Computed values

- low-density a-InGaZnO4 model with ρ = 4.75 g·cm⁻³, O atom (bonded to 1 In, 1 Ga and 1 Zn; 2.96 Å from the defect) at an O vacancy holding one H (charge +1; as H on metal; the missing O was bonded to 2 In, 1 Ga and 1 Zn; nearest metals Zn at 2.1 Å, Ga at 2.2 Å, In at 2.6 Å, In at 2.7 Å and Ga at 3.3 Å): HSE06 on r2SCAN geometries (remark: such values missed their lab check; a learned potential made the glass) NQCC C_Q for ¹⁷O 4.75 MHz